{"compound": "Y2PtAu", "space_group": "P4/mmm", "method": "HSE06 hybrid DFT", "V/N [Å^3/atom]": 22.2}
{"compound": "MoTa5", "space_group": "P-3m1", "method": "EAM (force field)", "shear modulus (VRH average) [GPa]": 75.12, "aggregate Young's modulus Y (VRH) [GPa]": 200.6, "c11 [GPa]": 312.4, "c12 [GPa]": 154.6, "c13 [GPa]": 142.2, "c33 [GPa]": 321.6}
{"compound": "Ag3Ti", "space_group": "P63/mmc", "system": "(0001) biaxial strain, ε∥ = +2%, ε⊥ = 0", "method": "HSE03", "net spin moment [Bohr magnetons per atom]": 0.52}
{"compound": "HfTa4NbC6", "space_group": "P3m1", "method": "HSE06 hybrid DFT", "DOS within ~0.4 eV of EF [states/eV per atom]": 0.255}
{"compound": "In2Ga2AlN5", "space_group": "Imm2", "method": "DFT (PBEsol)", "bulk modulus B [GPa]": 164}
{"compound": "HfSnGe2O8", "space_group": "Cmmm", "method": "r²SCAN0", "calculated minimum direct band gap [eV]": 4.887}
{"compound": "Al4NAs3", "space_group": "Amm2", "system": "+1% biaxial strain in the (001) plane", "method": "r²SCAN+D4", "remark": "doubtful: the average over energy may be far from the value at the Fermi level itself, and can even change the other way", "DOS within ~0.2 eV of EF [states/eV per atom]": 0.079}
{"compound": "ordered NbW0.5Mo0.5", "space_group": "Fm-3m", "method": "HSE06 hybrid DFT", "remark": "without LO-TO splitting", "highest phonon wavenumber at q = 0 (without LO–TO splitting) [cm-1]": 253}
{"compound": "Tl2Al2OSe3", "space_group": "P3m1", "method": "MACE-MPA-0 (machine-learned potential)", "lowest q = 0 optical phonon frequency ν_opt (minus sign if imaginary) [cm-1]": -164.3}
{"compound": "LaIBr2", "space_group": "Cmc21", "method": "HSE06+D3(BJ)", "remark": "without LO-TO splitting", "highest phonon wavenumber at q = 0 (without LO–TO splitting) [cm-1]": 169}
{"compound": "Sc4SrBa2O9", "space_group": "R-3m", "method": "HSE06 hybrid DFT", "remark": "doubtful: the cell and its end members may not have kept one structure", "ΔE_mix vs. R-3m Ba3Sc4O9 and R-3m Sr3Sc4O9 [meV per atom]": 13.16}
{"compound": "TiW2C3", "space_group": "Cm", "method": "r2SCAN meta-GGA", "mean bond length between the Ti site and its 6 nearest neighbours [Å]": 2.220}